TaSi₂ [P6₂22], freestanding [21̄1̄0]-oriented nanowire, 0.59 nm in diameter,, 9 atoms per repeat, as Ta3Si6 / PBEsol + non-self-consistent spin-orbit coupling on rescaled r2SCAN geometries (remark: partly reconstructed from the ideal cut) / density of states at the Fermi level 0.163 states/(eV atom)
aminated monoclinic HfO₂(001) slab with 3.8 NH₂ and 3.8 OH per nm², both in bridge sites, Hf atom (in C8H25HfN4; bonded to 4 N, and to O and N of the surface) of reacted Hf(NMe2)4 (turned into C8H25HfN4 (with H from the slab, on N and O)), coverage 0.95 per nm² / PBEsol ΔSCF on r2SCAN+rVV10 geometries (remark: not checked against measurements; the surface is metastable, as it has a lower form; other products may be lower; less sure for a transition metal in a compound) / core-level Hf 4f7/2 binding-energy shift (relative to Hf bonded to 4 N in gaseous Hf(NMe2)4) -0.27 eV
a single Ga adatom on Cu(100) / r2SCAN+rVV10 / energy change on exchange with a surface atom 0.274 eV
α-cristobalite SiO₂(101) with 4.9 single silanols per nm² after addition of 4.9 HCl per nm², recoil ejection of HCl from the surface, kick along the outward normal to the group HCl as a whole, which has no covalent bonds to the surface and whose H lies 0.34 Å below the highest atom, 1.63 nm² cell at 0 K, one trajectory after a recoil of 0.6858 eV / r2SCAN molecular dynamics / kinetic energy of the HCl along the normal (at 28.3 fs) 0.60 eV / kinetic energy of the HCl along the normal (at 56.8 fs) 0.48 eV / kinetic energy of the HCl along the normal (at 89.8 fs) 0.38 eV / kinetic energy of the HCl along the normal (at 128.8 fs) 0.29 eV / kinetic energy of the HCl along the normal (at 170.8 fs) 0.22 eV / kinetic energy of the HCl along the normal (at 220.3 fs) 0.17 eV
oxygen vacancy near the HfSiO₄/Si(001) interface, 7.1 Å into the amorphous HfSiO4 from interface 1, the upper (001) face of Si against HfSiO4, at a site bonded to 2 Hf + 1 Si / TASK (remark: one site in one model; a nearby site is lower; a lower state of another sort isn't counted; not converged with the cell's size; a lower structure may be missing; the same calculation in HSE06 missed its lab check) / transition level above valence band of Si (+2/0) 0.83 eV
monolayer α-In₂Se₃-type Al₂SeTe₂ whose planes run Se, Al, Te, Al, Te from the bottom, the polar form is the one with its fourfold metal below, in a form that is polar, but stacked as AbBaC, on its own relaxed lattice / PBEsol (remark: not checked against measurements; rough, as the gap is nearly or fully closed; the gap closes away from the polar form, so it's sensitive to the k-mesh) / energy relative to the polar form -6.16 meV per 5-atom cell
Rh(111) with no preadsorbed species, band of the up-and-down vibration of H bonded to three Rh (one mode per cell) at the reacting site before the step NMe2* + H* → HNMe2 (earlier: HNMe2 dissociates at a bond to H), 1.0 nm² cell / rev-vdW-DF2 (remark: not checked against measurements) / infrared intensity (per cell, field normal to the surface) 0.0 km/mol
cubic SrTiO₃ (Pm-3m) with Si/(Si+Ti) = 12.5% (2.1×10²¹ cm⁻³), periodic array of neutral dopants, at the undoped r2SCAN lattice, no spin-orbit coupling / LAK on r2SCAN geometries (remark: not checked against measurements) / shift of the valence band edge on doping (aligned at the host's cores) 0.125 eV / spectral weight kept by the valence band edge 98 % / share of the valence band edge on Si 0.0 % / shift of the conduction band edge on doping (aligned at the host's cores) 0.048 eV / spectral weight kept by the conduction band edge 78 % / share of the conduction band edge on Si 0.1 %
rutile TiO₂ [P4₂/mnm], substitutional Ru on the Ti site, net spin 2 μB at charge +2 and 3 μB at charge +1 / r2SCAN + one-dimensional multiphonon theory with HSE06 coupling (remark: depends on the cell's size; the host also self-traps holes; from an extrapolated curve; such values missed their lab check badly, and real capture can be far faster) / direct multiphonon capture cross-section at 300 K (hole capture at charge +1) 6.6e-16 cm²
wurtzite GaN [P63mc], Fe on Ga's site next to interstitial H, in its lowest form at each charge / HSE06 (remark: not checked against measurements) / relaxation volume (charge 0) 7.7 Å³ / slope of the formation energy with tensile biaxial strain in the (001) plane (charge 0) -162 meV/% / slope of the formation energy with tensile strain under uniaxial stress along [100] (charge 0, minimum over orientations) -68 meV/% / slope of the formation energy with tensile strain under uniaxial stress along [100] (charge 0, maximum over orientations) -29 meV/%
GeTe [R3m], polar rhombohedral structure, in biaxial tension in (11-20), equal strains in the plane, free along its normal / r2SCAN (remark: past the first instability in r2SCAN) / lowest phonon frequency (over a small supercell's wavevectors without the translations, negative if imaginary, at 8% biaxial strain) 0.80 THz / lowest phonon frequency (over a small supercell's wavevectors without the translations, negative if imaginary, at 10% biaxial strain) 0.47 THz
TiSi₂ [Fddd], C54 structure, axes b < a < c, in hydrostatic tension / PBEsol / hydrostatic tensile stress (at 0.8% mean linear strain) 3.42 GPa / hydrostatic tensile stress (at 2% mean linear strain) 7.88 GPa / hydrostatic tensile stress (at 4% mean linear strain) 13.7 GPa / hydrostatic tensile stress (at 6% mean linear strain) 17.9 GPa / hydrostatic tensile stress (at 8% mean linear strain) 20.8 GPa
aqueous etching reaction in which HF acts with HCl to split the Si–N bond of Si(NHSiH₃)₂(NH₂)-NH₂ (a model cluster for Si3N4), 3 further explicit waters, etchant at 1 mol/L, its parts already together, associative path / ωB97M-V/SMD//B3LYP-D4 (remark: this method missed its lab check; ωB97M-V's Si-N barriers are far below those from measured etch rates) / Gibbs energy barrier at 25 °C (largest rise from the reactants or any minimum reached first) 53.7 kJ/mol / log10 of the Eyring rate per bond in s⁻¹ (25 °C, 1 mol/L of preassociated etchant) 3.4
MoF₂* → MoF* + F* on the Si-terminated Mo₅Si₃(110) surface / RPBE//rev-vdW-DF2 (remark: no saddle, as the path falls straight to the products) / energy of the proposed path's top above the adsorbed reactant 0.03 eV
the reaction MoO2Br2* → MoOBr2* + O* on Mo(110) precovered with 10.7 CO per nm², 1.12 nm² cell / RPBE//rev-vdW-DF2 (remark: the saddle has no imaginary mode on a rigid slab; any barrier to entering the layer is left out; further bonds break past the saddle) / energy of the transition state relative to the gas-phase reactant 2.68 eV
aqueous H₂O₂ oxidation of the Si-H bond of Si(NH₂)₃-H, a model cluster for H-rich nitride or polysilazane, 3 further explicit waters, etchant at 1 mol/L, an alternative to the lowest path found, multistep oxidation / r2SCAN-D4/SMD//B3LYP-D4 (remark: this method missed its lab check; the vibrations don't confirm a saddle) / Gibbs energy barrier at 25 °C (largest rise from the reactants or any minimum reached first) 59.2 kJ/mol